Simulation summary

When amorphous Si46Mg22Al17Zr15 oxide is calculated with r²SCAN (remark: a learned potential made the glass), the low-frequency dielectric constant is 7.85.

We ran r²SCAN on a-Al27B8.7Si7.9O30.4N25.9 (remark: a learned potential made the glass) and found that its low-frequency dielectric constant is 8.67.

When a-IGO (Ga:In = 64:36) is calculated with r²SCAN (remark: a learned potential made the glass), the low-frequency dielectric constant is 13.0.

We ran r²SCAN on amorphous Si34Te53Se13 (remark: a learned potential made the glass) and found that its low-frequency dielectric constant is 9.43.

When amorphous germanium-tellurium-selenium (37 at.% Ge, 24 at.% Te and 39 at.% Se) is calculated with r²SCAN (remark: a learned potential made the glass), the low-frequency dielectric constant is 15.0.

We ran r²SCAN on a-Ti13Al10.3Si5.8Nb5.1O65.8 (remark: a learned potential made the glass) and found that its low-frequency dielectric constant is 15.5.

When amorphous Hf53Ti25Sr22 oxide is calculated with r²SCAN (remark: a learned potential made the glass), the low-frequency dielectric constant is 18.5.

When amorphous Si63N22H8C7 at 2.537 g/cm³ is calculated with r²SCAN (remark: a learned potential made the glass), the low-frequency dielectric constant is 13.2.

When amorphous germanium-tellurium-selenium (35 at.% Ge, 44 at.% Te and 21 at.% Se) is calculated with r²SCAN (remark: a learned potential made the glass), the low-frequency dielectric constant is 19.7.

When amorphous arsenic-antimony-selenium (37 at.% As, 13 at.% Sb and 50 at.% Se) is calculated with r²SCAN (remark: a learned potential made the glass), the low-frequency dielectric constant is 15.2.

When a-Si26.4B4.5Y3.8O65.3 is calculated with r²SCAN (remark: a learned potential made the glass), the low-frequency dielectric constant is 5.07.

We ran r²SCAN on a-Hf22.2Sr16.7O61.1 (remark: a learned potential made the glass) and found that its low-frequency dielectric constant is 15.5.

We ran r²SCAN on a-Ta24.2Ti3.9Pb1.8O70.1 (remark: a learned potential made the glass) and found that its low-frequency dielectric constant is 20.6.

When a-La22.3Si11.3Al4.2O62.3 is calculated with r²SCAN (remark: a learned potential made the glass), the low-frequency dielectric constant is 16.3.

We ran r²SCAN on a-In25.1Al10.1Ga3.2Zn2O59.6 (remark: a learned potential made the glass) and found that its low-frequency dielectric constant is 13.2.

We ran r²SCAN on amorphous Zr54Hf23Mg23 oxide (remark: a learned potential made the glass) and found that its low-frequency dielectric constant is 19.7.

We ran r²SCAN on a-Al13.2Si10.6Zr7.2Y6.8O56.1N6.2 (remark: a learned potential made the glass) and found that its low-frequency dielectric constant is 12.4.

We ran r²SCAN on amorphous In66Zn28Hf6 oxide (remark: a learned potential made the glass) and found that its low-frequency dielectric constant is 16.2.

We ran r²SCAN on a-Zr19Ta11Ba2.3O67.7 (remark: a learned potential made the glass) and found that its low-frequency dielectric constant is 20.1.

We ran r²SCAN on amorphous 37.9Al₂O₃-48.3HfO₂-13.8SiO₂ (mol%) (remark: a learned potential made the glass) and found that its low-frequency dielectric constant is 12.3.

When a-Si20.8Ca5.7Ti5.4B3.9O64.1 is calculated with r²SCAN (remark: a learned potential made the glass), the low-frequency dielectric constant is 6.50.

We ran r²SCAN on a-Al17Si10.6La10.2O62.1 (remark: a learned potential made the glass) and found that its low-frequency dielectric constant is 12.0.

When amorphous Si81Al19 oxynitride with 48% N is calculated with r²SCAN (remark: a learned potential made the glass), the low-frequency dielectric constant is 6.87.

When a-In21.3Ge9.9W4.3O64.5 is calculated with r²SCAN (remark: a learned potential made the glass), the low-frequency dielectric constant is 12.9.

When a-Al26.8Si8.3Hf2.6O62.2 is calculated with r²SCAN (remark: a learned potential made the glass), the low-frequency dielectric constant is 7.97.

We ran r²SCAN on amorphous Si64Zn24P12 oxide (remark: a learned potential made the glass) and found that its low-frequency dielectric constant is 5.18.

We ran r²SCAN on amorphous In73Si27 oxide (remark: a learned potential made the glass) and found that its low-frequency dielectric constant is 12.8.

We ran r²SCAN on amorphous germanium-arsenic-tellurium-selenium (31 at.% Ge, 19 at.% As, 18 at.% Te and 32 at.% Se) (remark: a learned potential made the glass) and found that its low-frequency dielectric constant is 16.3.

We ran r²SCAN on a-Zr18Ti9.7Si5.7O66.7 (remark: a learned potential made the glass) and found that its low-frequency dielectric constant is 20.0.

We ran r²SCAN on amorphous Si76Ca24 oxynitride with 18% N (remark: a learned potential made the glass) and found that its low-frequency dielectric constant is 7.29.

When amorphous Al54Si38B8 oxide is calculated with r²SCAN (remark: a learned potential made the glass), the low-frequency dielectric constant is 6.30.

We ran r²SCAN on a-Hf19.8Y16.2O64 (remark: a learned potential made the glass) and found that its low-frequency dielectric constant is 20.1.